Computed values

Calculations on an O vacancy with added NH near the interface of amorphous HfO2 on amorphous In2O3 (1.0 Å into the amorphous HfO2 from interface 1) with HISS (remark: one site in one model; a lower structure may be missing; the passivant doesn't stay bonded at the defect; not checked against measurements) yield a dissociation energy into the defect plus a free NH radical (positive if bound), charge +2 conserved of 2.30 eV.
Calculations on an O vacancy decorated with NH near the interface of amorphous Al2O3 on amorphous InGaZnO4 (a-Al2O3 side of interface 1, d = 0.6 Å) with HSE06 hybrid DFT (remark: one site in one model; the passivant doesn't stay bonded at the defect; not checked against measurements) yield a dissociation energy into the defect plus a free NH radical (positive if bound), charge 0 conserved of 7.02 eV.